First-principles data

[MACE-MPA-0 (machine-learned potential)] ordered Cs₀.₂₅Rb₀.₂₅K₀.₅NbO₃ (space group No. 139) (remark: doubtful: the cell and its end members may not have kept one structure): energy of mixing from RbKNb2O6 and CsKNb2O6 in the P4/mmm structure = 0.407 meV/atom